Computed values

PBEsol predicts that the (010) surface of Eu1 H2 (Pnma) (d_slab = 5.4 Å) has an ionization potential (IP) of 1.9 eV.